Computed values

| Formula | Space group | Case | Method | Result | experiment |
|---|---|---|---|---|---|
| rock-salt SrS | Fm-3m | +1.2% uniaxial strain along [111] | PET-MAD-S 1.6+D3(BJ) (machine-learned potential) | mean phonon thermal conductivity κ_ph at a temperature of 300 K 13.67 W/(m·K); κ_L perpendicular to c at 300 K 13.69 W/(m·K); lattice contribution to the c-axis thermal conductivity at 300 K 13.64 W/(m·K); average κ_L at 300 K (isotopically pure) 13.78 W/(m·K) | - |
| MgZnO2 | P-6m2 | (0001) plane strained biaxially by +1% | PET-MAD-S 1.6 (machine-learned potential) | mean phonon thermal conductivity κ_ph at a temperature of 300 K 29.20 W/(m·K); κ_L perpendicular to c at 300 K 23.20 W/(m·K); lattice contribution to the c-axis thermal conductivity at 300 K 41.19 W/(m·K); average κ_L at 300 K (isotopically pure) 30.32 W/(m·K) | - |
| Sc2InN3 | I4/mmm | (001) plane strained biaxially by +1.5% | PET-OMat-S (machine-learned potential) | mean phonon thermal conductivity κ_ph at a temperature of 300 K 10.94 W/(m·K); κ_L perpendicular to c at 300 K 11.81 W/(m·K); average κ_L at 300 K (isotopically pure) 10.95 W/(m·K) | - |
| wurtzite silicon carbide | - | (0001) plane strained biaxially by -0.8% | PET-OMat-S (machine-learned potential) | mean phonon thermal conductivity κ_ph at a temperature of 300 K 452.1 W/(m·K); κ_L perpendicular to c at 300 K 482.9 W/(m·K); lattice contribution to the c-axis thermal conductivity at 300 K 390.5 W/(m·K); average κ_L at 300 K (isotopically pure) 512.4 W/(m·K) | unstrained SiC (6H, P63mc): thermal conductivity = 273 W/(m K) (single crystal, along c, 300 K, semi-insulating); unstrained SiC (phase not stated): thermal conductivity = 4.9 W/(cm K), or 490 W/(m K) (300 K); unstrained SiC (α, P63mc): thermal conductivity = 490 W/(m K) (in the basal plane) |
| zinc-blende ZnTe | - | - | PBEsol | mean phonon thermal conductivity κ_ph at a temperature of 300 K 22.70 W/(m·K); average κ_L at 300 K (isotopically pure) 24.00 W/(m·K) | thermal conductivity = 0.18 W/(cm K) (300 K, lattice part) |
| dolomite CaMgC2O6 | - | pressurized to 6 GPa | PET-MAD-S 1.6 (machine-learned potential) | mean phonon thermal conductivity κ_ph at a temperature of 300 K 7.856 W/(m·K); κ_L perpendicular to c at 300 K 8.232 W/(m·K); lattice contribution to the c-axis thermal conductivity at 300 K 7.103 W/(m·K); average κ_L at 300 K (isotopically pure) 7.910 W/(m·K) | CaMgC2O6 (dolomite, R-3) at ambient pressure: thermal conductivity = 5.5 W/(m K), thermal conductivity = 4.7 W/(m K) (single crystal, in the basal plane, 298 K), thermal conductivity = 4.3 W/(m K) (single crystal, along c, 298 K) |
| rutile SnO2 | P42/mnm | -1.5% biaxial strain in the (001) plane | PET-OMAD-S (machine-learned potential) | mean phonon thermal conductivity κ_ph at a temperature of 300 K 34.67 W/(m·K); κ_L perpendicular to c at 300 K 30.52 W/(m·K); lattice contribution to the c-axis thermal conductivity at 300 K 42.97 W/(m·K); average κ_L at 300 K (isotopically pure) 36.35 W/(m·K) | unstrained SnO2 (P42/mnm): thermal conductivity = 0.302 W/(cm K) (ceramic, 310.5 K, 98 wt% SnO2, bulk density 6.56 g/cm3); unstrained SnO2 (rutile, P42/mnm): thermal conductivity = 55 W/(m K) (in the basal plane); unstrained SnO2 (tetragonal, P42/mnm): thermal conductivity = 51.4 W/(m K) (single crystal, along c, 298 K, laser flash) |
| wurtzite boron nitride | - | - | PET-MAD-S 1.6 (machine-learned potential) | mean phonon thermal conductivity κ_ph at a temperature of 300 K 669.4 W/(m·K); κ_L perpendicular to c at 300 K 677.8 W/(m·K); lattice contribution to the c-axis thermal conductivity at 300 K 652.7 W/(m·K); average κ_L at 300 K (isotopically pure) 1191 W/(m·K) | BN (cubic, F-43m): thermal conductivity = 6 W/(cm K), or 600 W/(m K) (300 K); BN (hexagonal (α-BN), P63/mmc): thermal conductivity = 2.9 W/(m K) (along c); BN (hexagonal, P63/mmc): thermal conductivity = 585 W/(m K) (in the basal plane, bulk, boron-10 isotopically enriched) |
| Sr2NBr (strontium nitride bromide) | R-3m | - | PET-MAD-S 1.6 (machine-learned potential) | mean phonon thermal conductivity κ_ph at a temperature of 300 K 3.453 W/(m·K); κ_L perpendicular to c at 300 K 4.054 W/(m·K); lattice contribution to the c-axis thermal conductivity at 300 K 2.251 W/(m·K); average κ_L at 300 K (isotopically pure) 3.483 W/(m·K) | - |
| antifluorite rubidium sulfide | Fm-3m | (110) plane strained biaxially by -1.2% | PET-OMat-S (machine-learned potential) | mean phonon thermal conductivity κ_ph at a temperature of 300 K 2.047 W/(m·K); average κ_L at 300 K (isotopically pure) 2.056 W/(m·K) | - |
| loellingite iron diarsenide | - | - | PET-MAD-S 1.6 (machine-learned potential) | mean phonon thermal conductivity κ_ph at a temperature of 300 K 36.60 W/(m·K); average κ_L at 300 K (isotopically pure) 36.88 W/(m·K) | - |
| O3-NaScO2 | R-3m | +1% biaxial strain in the (0001) plane | PET-OMat-S (machine-learned potential) | mean phonon thermal conductivity κ_ph at a temperature of 300 K 8.395 W/(m·K); κ_L perpendicular to c at 300 K 10.24 W/(m·K); lattice contribution to the c-axis thermal conductivity at 300 K 4.705 W/(m·K); average κ_L at 300 K (isotopically pure) 8.397 W/(m·K) | - |